First-principles data

Task: estimate the r²SCAN+rVV10 result for C14H12N2O3 (Cc).
Answer: number of electrons in occupied 2p states per C atom 2.7, VBM-referenced center of mass of the occupied C 2p partial DOS -5.15 eV, number of electrons in occupied 1s states per H atom 0.7, VBM-referenced center of mass of the occupied H 1s partial DOS -5.91 eV, number of electrons in occupied 2p states per O atom 4.4 and VBM-referenced center of mass of the occupied O 2p partial DOS -4.88 eV